First-principles data

A neutral Se vacancy (site 3 of 3) in Pb8S5Se3 [Pm] (32-atom cell) was studied in r²SCAN+rVV10, where its net spin magnetization integrated over the cell equals 0.000 μ_B and its highest spin moment of any atom equals 0.000 μ_B. A neutral Si vacancy defect (Vac_Si) in Zn2GeSiN4 [I-42m] (40-atom cell) was studied in PBEsol+D3(BJ), where its net spin magnetization integrated over the cell equals 4 μ_B and its highest spin moment of any atom equals 0.637 μ_B. Neutral interstitial N (N_i) in CrN2 [P-6m2] (36-atom cell) was studied in DFT (LDA) (remark: doubtful: the moment doesn't fit the electron count, so bands are partly filled on this k-mesh), where its net spin magnetization integrated over the cell equals 0.849 μ_B and its highest spin moment of any atom equals 0.215 μ_B. Within r²SCAN+D3(BJ), Zn at the Al position (Zn_Al) in Mg2Al2Se5 [P-3m1] (1 in 8) (remark: doubtful: the moment doesn't fit the electron count, so bands are partly filled on this k-mesh) is found to have a net spin magnetization integrated over the cell of 0.559 μ_B and a highest spin moment of any atom of 0.102 μ_B. Within MN15, Hg at the Al position (Hg_Al) (site 6 of 6) in Al8P7As [Amm2] (1 in 16) (remark: doubtful) is found to have a net spin magnetization integrated over the cell of 1 μ_B. Within DFT (r2SCAN), Pb at the P position (Pb_P) in a sheet of LiAlP2S6 (1 in 8) is found to have a net spin magnetization integrated over the cell of 1 μ_B and a highest spin moment of any atom of 0.135 μ_B. Cu at the Hg position (Cu_Hg) (site 2 of 2) in MgHg2ZnS4 [P3m1] (1 in 8) was studied in r²SCAN+D3(BJ) (remark: doubtful: the moment doesn't fit the electron count, so bands are partly filled on this k-mesh), where its net spin magnetization integrated over the cell equals 0.556 μ_B and its highest spin moment of any atom equals 0.201 μ_B. HfNi7Mn8 [Cmmm] (middle pair) was studied in r²SCAN+rVV10, where its net spin magnetization integrated over the cell equals 69.42 μ_B and its highest spin moment of any atom equals 3.826 μ_B.